Simulation summary

Formula, Space group, System, Theory, Remark, Calculated band gap [eV]
tetragonal LaRu2SiGeN, I4mm, -, vdW-DF2, -, 0.0
CsMgZn3As3, Pmm2, on the lattice of CsCdZn3As3, DFT (LDA), doubtful: the gap is so narrow that the bands may be crossed or inverted, 0.1
tetragonal YW2Si2C, P4/mmm, -, HISS, -, 0.0
tetragonal Cs2GeCl5I, I4mm, +1.5% biaxial (110) strain at constant perpendicular cell length, DFT-HSE06, -, 2.3